{"formula": "Pt3S4Te2", "sg": "C2/m", "case": "Sb substituting for Te, 1 in 6", "xc": "r2SCAN+D3(BJ)", "lattice parameter along the a axis [Å]": 6.446, "b-axis lattice constant [Å]": 11.15, "lattice parameter c [Å]": 5.169, "mean dopant-site bond length (CN = 3) [Å]": 2.665, "relative variation of the volume per atom [%]": -6.622}
{"formula": "Al3NiTa2", "sg": "R-3m, No. 166", "case": "Al-site In, site fraction 1/12", "xc": "r²SCAN", "lattice parameter along the a axis [Å]": 5.110, "lattice parameter c [Å]": 11.83, "mean dopant-site bond length (CN = 6) [Å]": 2.588, "relative variation of the volume per atom [%]": 1.808}
{"formula": "DyAu2In", "sg": "Fm-3m", "xc": "PBEsol", "lattice parameter along the a axis [Å]": 6.897, "measured": "a = 6.885 Å (Heusler type, 298 K, cubic cell doubled relative to CsCl cell)"}
{"formula": "Pd2In3", "sg": "C2/m", "xc": "r²SCAN", "lattice parameter along the a axis [Å]": 7.905, "b-axis lattice constant [Å]": 4.569, "lattice parameter c [Å]": 5.549, "mass per unit volume [g cm⁻³]": 9.235, "average distance from each atom to its closest neighbor [Å]": 2.752, "avg. distance from In to its 6 NNs [Å]": 2.838}
{"formula": "AlCuRhSc", "sg": "F-43m, No. 216", "xc": "r²SCAN", "lattice parameter along the a axis [Å]": 6.196, "mass per unit volume [g cm⁻³]": 6.657, "average distance from each atom to its closest neighbor [Å]": 2.683, "minimum distance between any two atoms [Å]": 2.683}
{"formula": "CdAl15In12Mg4Sr8", "sg": "I-4m2, No. 119", "xc": "r²SCAN", "lattice parameter along the a axis [Å]": 9.203, "lattice parameter c [Å]": 23.79}
{"formula": "Cu2NiSi", "sg": "I-4m2, No. 119", "xc": "r²SCAN", "lattice parameter along the a axis [Å]": 3.613, "lattice parameter c [Å]": 6.825}
{"formula": "Co3Ru3WTi", "sg": "P-4m2, No. 115", "case": "Ti-site Hf, site fraction 1/4", "xc": "r²SCAN", "lattice parameter along the a axis [Å]": 3.719, "lattice parameter c [Å]": 7.417, "mean dopant-site bond length (CN = 12) [Å]": 2.710, "relative variation of the volume per atom [%]": 1.158}
{"formula": "Sn4AuNi2", "sg": "R-3m, No. 166", "case": "Ni-site Ag, site fraction 1/8", "xc": "r²SCAN", "lattice parameter along the a axis [Å]": 4.274, "lattice parameter c [Å]": 26.85, "mean dopant-site bond length (CN = 8) [Å]": 2.798, "relative variation of the volume per atom [%]": 2.716}
{"formula": "B3Sb2As", "sg": "P3m1, No. 156", "xc": "r²SCAN", "lattice parameter along the a axis [Å]": 3.615, "lattice parameter c [Å]": 8.854}
{"formula": "Al5Ga2Ag", "sg": "C2/m, No. 12", "xc": "r²SCAN", "lattice parameter along the a axis [Å]": 7.949, "b-axis lattice constant [Å]": 8.160, "lattice parameter c [Å]": 5.636}
{"formula": "CuAg2", "sg": "P3m1, No. 156", "case": "Ag-site Pd (site 6 of 6), site fraction 1/24", "xc": "r²SCAN", "lattice parameter along the a axis [Å]": 2.824, "lattice parameter c [Å]": 20.08, "mean dopant-site bond length (CN = 12) [Å]": 2.787, "relative variation of the volume per atom [%]": -0.462}